compound	symmetry	system	functional	remark	result
ThIn2PbTe4	P2/m, monoclinic	-	r2SCAN+rVV10	-	calculated maximum bandgap in the neighbourhood of the Fermi energy 0.484 eV; calculated electronic gap between occupied and empty levels 0.484 eV
Mg5Ag4Cu	P4/mmm, tetragonal	-	SG4	-	near-Fermi-level density of states (DOS, window half-width ≈ 0.2 eV) 0.272 states/eV per atom
Sc5SeS5	C2/m, monoclinic	-	r²SCAN	-	shortest interatomic distance d_min 2.531 Å
PdNi5	P-3m1	(11-20) surface, 7.6 Å film	r2SCAN+rVV10	doubtful: it includes the strain energy of another functional's geometry	surface energy γ 2.42 J m⁻²